First-principles data

With GGA-PBEsol, we obtain for the hafnium niobium silicide HfNb₃Si₄ in No. 6 an electronic density of states near the Fermi level (within about 0.2 eV) of 0.528 states/eV per atom. With GGA-PBEsol, we obtain for HfNiGeSi in Pmn21 an electronic density of states near the Fermi level (within about 0.2 eV) of 0.319 states/eV per atom. Calculations on Na₂Re₂AsP in No. 99 (biaxially strained by +3% in the (001) plane, cell otherwise fixed) with GGA-PBE yield an electronic density of states near the Fermi level (within about 0.2 eV) of 0.584 states/eV per atom, an energy relative to the unstrained structure of 20.98 meV/atom and a ⟨σ∥⟩ (tension positive) of 5.676 GPa. With revTPSS, we obtain for the tantalum niobium nitride TaNb₃N₄ in No. 166 (P = 8 GPa) an average volume per atom of 10.4 Å3/atom. Calculations on Cu₄GaAsO₈ in No. 119 with AM05 yield a magnetization M of 0.21 μ_B/atom. With GGA-PBEsol, we obtain for D022 niobium trialuminide (P = 1.5 GPa) an electronic density of states near the Fermi level (within about 0.2 eV) of 0.135 states/eV per atom. Calculations on V₃AsO₇ in No. 160 with PBE+U yield a formation energy from the elements of -2.24 eV atom⁻¹. With GGA-PBEsol, we obtain for the titanium vanadium oxide TiVO₄ in No. 30 ((100)-plane biaxial strain: -2.4%) an average volume per atom of 9.6 Å3/atom.